According to r2SCAN meta-GGA, SrPdGe (space group P21/c) has an elastic stiffness C11 of 83.9 GPa, an elastic stiffness C12 of 26.9 GPa, an elastic stiffness C13 of 40.6 GPa, an elastic stiffness C22 of 72.9 GPa, an elastic stiffness C23 of 50.0 GPa and an elastic stiffness C33 of 90.5 GPa.
According to r2SCAN meta-GGA, γ-MoCuO4 has an elastic stiffness C24 of 23.2 GPa, an elastic stiffness C25 of 3.5 GPa, an elastic stiffness C26 of 1.8 GPa, an elastic stiffness C34 of 61.3 GPa, an elastic stiffness C35 of 12.7 GPa and an elastic stiffness C36 of 9.1 GPa.